Simulation summary

1. an O vacancy near the interface of amorphous Al2O3 on amorphous InGaZn4O7, 0.1 Å into the amorphous Al2O3 from interface 1, at a site bonded to 2 Al + 2 Zn, Fermi level at the VBM of amorphous InGaZn4O7, against O2 molecules: HSE (remark: one site in one model; a nearby site is lower; a lower state of another sort isn't counted; not converged with the cell's size; a lower structure may be missing; not checked against measurements) E_f (q = +2) -0.52 eV